CeSn3S8 in Pm-3m
functional: PBEsol
remark: doubtful: the cell and its end members may not have kept one structure
enthalpy of mixing ΔH_mix from the Fm-3m end members CeS2 and SnS2: 11.76 meV per atom